DFT results

* orthorhombic RbCu$_{2}$CrS$_{4}$ (Ama2, No. 40): r²SCAN average volume of rubidium atoms by Bader partitioning 28.6 Å3, average volume of copper atoms by Bader partitioning 13.2 Å3, average volume of chromium atoms by Bader partitioning 9.8 Å3, average volume of sulfur atoms by Bader partitioning 29.4 Å3
* HfAl8 (I4/mmm): r²SCAN average volume of hafnium atoms by Bader partitioning 17.4 Å3, average volume of aluminum atoms by Bader partitioning 16.5 Å3
* monoclinic C$_{10}$H$_{12}$CuN$_{2}$O$_{8}$S$_{2}$ (P2$_{1}$/c, No. 14): r2SCAN+rVV10 average volume of nitrogen atoms by Bader partitioning 12.4 Å3, average volume of hydrogen atoms by Bader partitioning 4.4 Å3, average volume of copper atoms by Bader partitioning 9.7 Å3, average volume of carbon atoms by Bader partitioning 10.1 Å3, average volume of oxygen atoms by Bader partitioning 17.2 Å3, average volume of sulfur atoms by Bader partitioning 5.0 Å3
* orthorhombic LaMnGe$_{2}$ (Cmcm, No. 63): r²SCAN average volume of lanthanum atoms by Bader partitioning 22.9 Å3, average volume of manganese atoms by Bader partitioning 14.9 Å3, average volume of germanium atoms by Bader partitioning 23.6 Å3
* monoclinic SrTiF$_{5}$ (P2$_{1}$/c, No. 14): r2SCAN+U average volume of strontium atoms by Bader partitioning 16.5 Å3, average volume of titanium atoms by Bader partitioning 8.2 Å3, average volume of fluorine atoms by Bader partitioning 14.3 Å3
* monoclinic Pd$_{2}$Cu$_{3}$Zn (C2/m, No. 12): r²SCAN average volume of palladium atoms by Bader partitioning 15.8 Å3, average volume of copper atoms by Bader partitioning 11.6 Å3, average volume of zinc atoms by Bader partitioning 11.2 Å3
* rhombohedral Li$_{3}$SrCrN$_{3}$ (R-3, No. 148): r²SCAN average volume of lithium atoms by Bader partitioning 3.1 Å3, average volume of strontium atoms by Bader partitioning 16.8 Å3, average volume of chromium atoms by Bader partitioning 10.6 Å3, average volume of nitrogen atoms by Bader partitioning 18.5 Å3
* triclinic Au$_{5}$Si$_{2}$Bi$_{2}$ (P-1, No. 2): r²SCAN average volume of gold atoms by Bader partitioning 23.7 Å3, average volume of silicon atoms by Bader partitioning 13.1 Å3, average volume of bismuth atoms by Bader partitioning 25.4 Å3
* trigonal Ta$_{5}$Mo$_{4}$ (P-3m1, No. 164): r²SCAN average volume of tantalum atoms by Bader partitioning 16.0 Å3, average volume of molybdenum atoms by Bader partitioning 17.8 Å3
* tetragonal Y$_{2}$Co$_{3}$IrP$_{4}$ (P-4m2, No. 115): r²SCAN average volume of yttrium atoms by Bader partitioning 13.5 Å3, average volume of cobalt atoms by Bader partitioning 11.5 Å3, average volume of iridium atoms by Bader partitioning 18.7 Å3, average volume of phosphorus atoms by Bader partitioning 15.4 Å3
* monoclinic La$_{2}$NiGa$_{3}$ (Cm, No. 8): r²SCAN average volume of lanthanum atoms by Bader partitioning 23.0 Å3, average volume of nickel atoms by Bader partitioning 18.6 Å3, average volume of gallium atoms by Bader partitioning 21.4 Å3
* Sc3Hf2TiN6 (C2/m): r²SCAN average volume of scandium atoms by Bader partitioning 8.8 Å3, average volume of hafnium atoms by Bader partitioning 10.6 Å3, average volume of titanium atoms by Bader partitioning 8.5 Å3, average volume of nitrogen atoms by Bader partitioning 12.9 Å3
* orthorhombic Sc$_{11}$Co$_{4}$Al$_{9}$ (Cmmm, No. 65): r²SCAN average volume of scandium atoms by Bader partitioning 11.9 Å3, average volume of cobalt atoms by Bader partitioning 21.1 Å3, average volume of aluminum atoms by Bader partitioning 23.8 Å3
* orthorhombic V$_{2}$NiPt$_{3}$ (Pmm2, No. 25): r²SCAN average volume of vanadium atoms by Bader partitioning 9.3 Å3, average volume of nickel atoms by Bader partitioning 11.4 Å3, average volume of platinum atoms by Bader partitioning 17.4 Å3
* Rb5AgBi2 (P63/mmc): r2SCAN+rVV10 average volume of rubidium atoms by Bader partitioning 35.3 Å3, average volume of silver atoms by Bader partitioning 39.8 Å3, average volume of bismuth atoms by Bader partitioning 70.2 Å3
* tetragonal Co$_{5}$GaAl$_{2}$B$_{2}$ (P4/mbm, No. 127): r²SCAN average volume of cobalt atoms by Bader partitioning 12.5 Å3, average volume of gallium atoms by Bader partitioning 11.4 Å3, average volume of aluminum atoms by Bader partitioning 5.2 Å3, average volume of boron atoms by Bader partitioning 8.0 Å3
* cubic TaNi$_{2}$Zn (Fm-3m, No. 225): r²SCAN average volume of tantalum atoms by Bader partitioning 13.5 Å3, average volume of nickel atoms by Bader partitioning 13.0 Å3, average volume of zinc atoms by Bader partitioning 11.8 Å3
* Ta2CAs (R3m): r²SCAN average volume of tantalum atoms by Bader partitioning 12.7 Å3, average volume of carbon atoms by Bader partitioning 11.6 Å3, average volume of arsenic atoms by Bader partitioning 19.5 Å3
* ZrNb2W (P4/mmm): r²SCAN average volume of zirconium atoms by Bader partitioning 17.4 Å3, average volume of niobium atoms by Bader partitioning 18.3 Å3, average volume of tungsten atoms by Bader partitioning 20.2 Å3
* orthorhombic La$_{3}$ScGa$_{2}$ (Ibam, No. 72): r²SCAN average volume of lanthanum atoms by Bader partitioning 28.3 Å3, average volume of scandium atoms by Bader partitioning 15.8 Å3, average volume of gallium atoms by Bader partitioning 36.5 Å3
* La2Pt3AuGa4 (P-4m2): r²SCAN average volume of lanthanum atoms by Bader partitioning 21.5 Å3, average volume of platinum atoms by Bader partitioning 25.1 Å3, average volume of gold atoms by Bader partitioning 23.0 Å3, average volume of gallium atoms by Bader partitioning 14.4 Å3
* trigonal Rb$_{2}$Y$_{2}$Te$_{3}$Se (P3m1, No. 156): r2SCAN+rVV10 average volume of rubidium atoms by Bader partitioning 29.2 Å3, average volume of yttrium atoms by Bader partitioning 16.3 Å3, average volume of tellurium atoms by Bader partitioning 48.7 Å3, average volume of selenium atoms by Bader partitioning 41.4 Å3
* tetragonal Ba$_{3}$Cu$_{2}$O$_{6}$ (I4/mmm, No. 139): r²SCAN average volume of barium atoms by Bader partitioning 22.5 Å3, average volume of copper atoms by Bader partitioning 9.9 Å3, average volume of oxygen atoms by Bader partitioning 13.4 Å3
* tetragonal UAu$_{2}$Al$_{2}$ (P4/nmm, No. 129): r²SCAN average volume of uranium atoms by Bader partitioning 22.9 Å3, average volume of gold atoms by Bader partitioning 30.1 Å3, average volume of aluminum atoms by Bader partitioning 8.2 Å3